Simulation summary

lithium yttrium aluminum silicide (LiYAlSi₂) in #44
functional: PBE
formation energy: -0.36 eV per atom

intermetallic Li₂LuIn in #225, (1 1 0) slab, 9.6 Å film
functional: PBE
density of states within about 0.2 eV of the Fermi level: 0.645 states/eV per atom

copper gallium selenide (CuGaSe₂) in #156, substitutional zinc on the gallium site, 1 in 9
functional: r²SCAN
density of states within about 0.4 eV of the Fermi level: 0.149 states/eV per atom

zinc-blende ZnO, (1 1 0) slab, 6.5 Å film
functional: SevenNet-0 (machine-learned potential)
surface energy: 0.86 J/m²

Al₃PAsSb in #8, (0 1 0) slab, 6.1 Å film
functional: PBEsol
mean distance to the nearest neighbour: 2.423 Å
distance between the film's outermost nuclei: 4.815 Å
shortest distance between two atoms: 2.326 Å

intermetallic GaAlBi₂ in #115, substitutional tin on the gallium site, 1 in 8
functional: PET-MAD-S 1.6 (machine-learned potential)
substitution energy: 0.29 eV

Cs₄CdAsP in #160, (11-20) slab, 6.2 Å film
functional: r²SCAN
ionization potential: 1.63 eV

CaNi2Si2 in I4/mmm
functional: LDA
formation energy: -0.66 eV per atom